Formula & Space group & Case & Method & Remark & Result \\
\hline
zinc-blende gallium monoarsenide & F-43m & O on the As site (O$_{As}$), defect charge -1, O in a relaxed off-site position, scattering by free carriers excluded, 1e20 defects per cm³ & HSE06 (partly with r2SCAN force constants) + T-matrix and Boltzmann transport & the same calculation in r2SCAN missed its lab check on dopants that give free carriers; the defect's scattering is probably a little low; from a small supercell, whose images affect the defect strongly & average phonon-defect scattering rate at 0.5 THz due to force-constant changes only 0.66 ns⁻¹; average phonon-defect scattering rate at 1 THz due to force-constant changes only 51 ns⁻¹; average phonon-defect scattering rate at 1.5 THz due to force-constant changes only 59 ns⁻¹; average phonon-defect scattering rate at 2 THz due to force-constant changes only 63 ns⁻¹; average phonon-defect scattering rate at 3 THz due to force-constant changes only 100 ns⁻¹; average phonon-defect scattering rate at 4 THz due to force-constant changes only 77 ns⁻¹ \\
organosilicate glass (SiCOH) with one methyl group to three Si (modelled as Si30C10O55H30) & - & one HF molecule, at one cell's lowest site, centred 2.34 Å from the nearest atom of the undisturbed glass, closest contact H to O 1.63 Å & PBE0-D3(BJ) on r2SCAN+rVV10 geometries & not checked against measurements; the glass is a bond-switching model & E$_{sol}$ (vs. free gas, < 0 if bound) -0.51 eV \\
Mg replacing one Ni atom at a depth of 0.7 Å in Ni-terminated δ-Ni$_{2}$Si(100) & - & Mg relaxes to an off-site position, axes chosen so that b < a < c & rev-vdW-DF2 & this method missed its lab check on pure metals & segregation energy ΔE$_{seg}$ referenced to a like site 3.8 Å beneath the surface (negative values favour this site) -1.38 eV \\
the aqueous cleavage of the B-F bond of [B(OH)F2-F]⁻ by water (helped by HF) & - & 3 further explicit waters, etchant at 1 mol/L, dissociative path & LC-ωPBE-D3(BJ)/SMD//B3LYP-D4 & this method missed its lab check; no saddle was found, so a constrained structure stands in for it & G(TS2) − ΣG(isolated reactants) for the B–O bond-forming step at 25 °C 91.4 kJ/mol \\
underdense amorphous InGaZnO$_{4}$ of density 5.53 g/cm³ & - & O atom (bonded to 1 In, 1 Ga and 1 Zn; 2.24 Å from the defect) at interstitial H (charge -1; as a hydroxyl; nearest metals In at 2.5 Å, In at 2.7 Å, Ga at 2.9 Å, In at 3.0 Å and Ga at 3.0 Å) & DFT (r2SCAN) & not checked against measurements; a learned potential made the glass; it may ionize in a larger cell; metals trap two of the electrons, and in HSE06 such forms are almost never as stable as charge +1; without the cell's charged background, about 0.2 eV higher per unit of positive charge; with the core hole its sign may differ & initial-state contribution to the O 1s binding energy shift from the average over O atoms in the defect-free film 0.03 eV; initial-state O 1s core-level shift (CLS) from the same atom's binding energy in the pristine structure 0.24 eV \\
a-InGaZnO (In:Ga:Zn = 3:2:1) & - & Ga atom (bonded to 4 O; to 5 O without the defect; 2.35 Å from the defect) at an O vacancy (charge 0; the missing O was bonded to 2 In and 1 Ga; nearest metals In at 1.7 Å, In at 1.8 Å, Ga at 2.4 Å, In at 3.0 Å and Ga at 3.4 Å) & DFT (r2SCAN) & such values missed their lab check; a learned potential made the glass & ⁷¹Ga QCC (C_Q) -12.5 MHz; electric-field-gradient (EFG) asymmetry η 0.78 \\
V_O defect in the interface region of a-HfO$_{2}$ on a-In$_{3}$GaZn$_{2}$O$_{8}$ & - & at a depth of 2.0 Å in amorphous HfO$_{2}$ from interface 1, with 2 Hf and 1 Zn nearest neighbors & TASK & one site in one model; one charge is only metastable; not converged with the cell's size; a lower structure may be missing; the same calculation in HSE06 missed its lab check & (+2/0) charge transition level above the a-In$_{3}$GaZn$_{2}$O$_{8}$ VBM 2.13 eV \\
amorphous In-Zn oxide (In:Zn = 5:1) & - & O atom (bonded to 3 In; to 3 In and 1 Zn without the defect; 1.63 Å from the defect) at interstitial H (charge -1; as a hydroxyl; nearest metals Zn at 2.5 Å, In at 2.6 Å, In at 2.8 Å, In at 2.9 Å and In at 2.9 Å) & DFT (r2SCAN) & such values missed their lab check; a learned potential made the glass; it may ionize in a larger cell; metals trap two of the electrons, and in HSE06 such forms are almost never as stable as charge +1; includes a lasting rearrangement of the glass & electric quadrupole coupling constant C_Q of the O-17 nucleus 4.44 MHz; electric-field-gradient (EFG) asymmetry η 0.35 \\
Si-terminated C49-TiSi$_{2}$(021) with one Ti atom 4.2 Å below the surface replaced by Pt & - & axes a < c < b & RPBE on rescaled rev-vdW-DF2 geometries & the same calculation in rev-vdW-DF2 missed its lab check on pure metals; the real surface would probably be partly covered by its own adatoms & Pt_Ti defect formation energy with chemical potentials from solid Pt and solid Ti 2.39 eV; segregation energy ΔE$_{seg}$ referenced to a like site 4.5 Å beneath the surface (negative values favour this site) 0.15 eV \\
TS for H penetration into the Al/Rh-terminated RhAl(110) surface & - & weakest-bound atom of a 10.6 atoms/nm² H adlayer (8 per supercell), between its preferred adsorption site and its preferred subsurface site in the top 2.15 Å, others still adsorbed & rev-vdW-DF2 & - & magnitude of the largest host-atom displacement from all H in the simulation cell 0.21 Å; elastic energy stored in the cell's host lattice by all its hydrogen atoms 0.56 eV \\
Si(100)-(2×1), with one F on each dimer atom & - & etch step F2(g) → F (on a further Si) + F (on its neighbour Si and the site's own Ge), with the surface's Si-Ge (the named bond) parted (the first reaction of F2 near the Ge-Si back bond of (*Si)2(*SiF)GeF; Ge in place of the reacting Si atom), 1.18 nm² cell & r2SCAN+rVV10 & this method missed its lab check on barriers; another bond may react more easily & E$_{a}$ from the adsorbed state 0.08 eV; E$_{TS}$ relative to the separated reactants -0.14 eV; transition-state energy relative to the final state, E$_{TS}$ − E$_{FS}$ 5.47 eV; overall barrier height, max(E$_{j}$ − E$_{i}$) for state j after state i 0.08 eV \\
an O vacancy in amorphous In-Ga-Zn oxide (In:Ga:Zn = 2:3:1) & - & - & hybrid DFT (HSE06) & a learned potential made the glass; not checked against measurements; the RPA puts such levels lower in energy & sample-to-sample standard deviation of the +2/0 charge-state transition level, between the ground-state sites of each charge 0.09 eV \\